DFT results

A Zn atom occupying an Al lattice site in orthorhombic GdAlO3 (1 out of 8) was studied in r²SCAN, where its substitutional energy equals 6.62 eV.
monoclinic Pt2Pd8Bi (C2/m) was studied in HSE, where its density of electronic states g(E) within roughly 0.4 eV on either side of the Fermi level equals 0.815 states/eV per atom.
Within SOGGA, neutral H in an interstitial position in tetragonal InAs (P4_2/mnm) (32-site supercell, μ_In at the In-rich limit) (remark: doubtful) is found to have an E_f of 0.90 eV.
monoclinic TaCrMo4C4 (P2/m) was studied in HSE12, where its calculated Eg equals 0.00 eV.
The (010) surface of Cs2Al2P2S (C2/m) (9.9 Å film) was studied in SevenNet-l3i5 (machine-learned potential), where its surface energy equals 0.33 J m-2.
Within HSE, triclinic Zn13Fe2S6Se9 (P1) (two widely spaced dopants) is found to have a lattice parameter along the a axis of 6.849 Å, a b lattice parameter of 9.692 Å, a cell length c of 10.50 Å and a minimum distance between the two iron atoms of 5.498 Å.
The (11-20) surface of Ba2RhNi (R3m) (4.2 Å film) was studied in r²SCAN, where its surface energy equals 0.62 J m-2.
Within DFT-LDA, monoclinic Sn2WMo2S10 (Cm) is found to have a calculated Eg of 0.27 eV.
Within r²SCAN, Sr2Rh4ZnSn3 (P-4m2) is found to have a formation energy of -0.64 eV atom⁻¹.
orthorhombic MoCoNi2Si5 (010) (Imm2) (t_film = 7.6 Å) was studied in HSE, where its calculated Eg equals 0.00 eV.
rhombohedral LiFeO3 (R-3) was studied in HSE, where its calculated maximum bandgap in the neighbourhood of the Fermi energy equals 2.559 eV, its calculated ε(lowest unoccupied) − ε(highest occupied) equals 2.559 eV and its largest local magnetic moment (spin contribution) equals 2.758 Bohr magnetons.
Within HSE, a C atom occupying a P lattice site in monoclinic IrPTe (P2_1/c) (1 out of 8) is found to have a calculated maximum bandgap in the neighbourhood of the Fermi energy of 0.910 eV and a calculated ε(lowest unoccupied) − ε(highest occupied) of 0.000 eV.
tetragonal Cs2AgBiI5Br (I4mm) was studied in PET-MAD-S 1.6 (machine-learned potential), where its V/N equals 42.9 Å³ per atom.
Within PET-MAD-S 1.6 (machine-learned potential), a Cd atom occupying a Zn lattice site in tetragonal Pd9Cu2Zn (P4/mmm) (1 out of 4) is found to have a substitutional energy of 0.35 eV.
Within rVV10, a Mo atom occupying a Hg lattice site in cinnabar-type HgSe (P3_221) (1 out of 12) (remark: doubtful) is found to have a substitutional energy of 1.27 eV.
Within HSE12s, rhombohedral Sc4Ir2Rh (0001) (R-3m) (t_film = 7.3 Å) (remark: doubtful: it includes the strain energy of another functional's geometry) is found to have a surface energy of 1.19 J m-2.
Within PET-OMat-S (machine-learned potential), orthorhombic CaMgNi2In4 (010) (Amm2) (t_film = 10.5 Å) is found to have a surface energy of 0.84 J m-2.
Y4SnTe4 (C2/m) was studied in HSE, where its calculated Eg equals 0.00 eV.
Within r²SCAN, cubic V6IrAu (Pm-3) is found to have a lattice parameter along the a axis of 4.794 Å.
tetragonal Ta6OsRu (P4/mmm) was studied in GGA-PBEsol, where its V/N equals 16.6 Å³ per atom.
Within PET-MAD-S 1.6 (machine-learned potential), orthorhombic Cu2InAlSe4 (Fmm2) is found to have a V/N of 23.0 Å³ per atom.
Within LAK, a Zr atom occupying a vanadium lattice site in 1T-VSe2 (1 out of 9) (remark: not the ground state; doubtful) is found to have a density of electronic states g(E) within roughly 0.4 eV on either side of the Fermi level of 0.611 states/eV per atom.
Within r²SCAN, monoclinic Cd6SSe2Te3 (Cm) is found to have a lattice parameter along the a axis of 16.49 Å, a b lattice parameter of 4.462 Å, a cell length c of 10.60 Å and an angle β between the conventional lattice vectors a and c of 105.6 degrees.
hexagonal Hf2GaN (10-10) (P6_3/mmc) (t_film = 13.8 Å) was studied in r²SCAN, where its average nearest-neighbor distance ⟨dNN⟩ equals 2.363 Å, its geometric slab thickness excluding atomic radii equals 12.58 Å and its minimum interatomic distance equals 2.177 Å.